- monoclinic MgCdSe<sub>2</sub> in Cm, electron carriers: HSE06 with spin–orbit coupling S at carrier concentration 1e+18 cm⁻³ and T = 300 K -268 uV/K, S at carrier concentration 1e+19 cm⁻³ and T = 300 K -103 uV/K, S at carrier concentration 1e+20 cm⁻³ and T = 300 K -27 uV/K